First-principles data

Crystal, Case, Method, Remark, "Infrared intensity (per cell, summed over both in-plane directions) [km/mol]"
"H-saturated Si(100)-2×1 (two H per dimer, one on each Si)", "band of the skeletal bend at Mo bonded to three N and Si (mixed with the skeletal bend at C bonded to three C and N; the higher in wavenumber of 2 such; 2 modes per cell) at the reacting site after the step Si-H* + Mo(NtBu)2(NMe2)2 → Si-Mo(NtBu)2(NMe2)* + HNMe2, A_cell = 1.2 nm²", DFT-PBEsol, "not checked against measurements; the product may have lower forms; rough, from few k-points", 1.1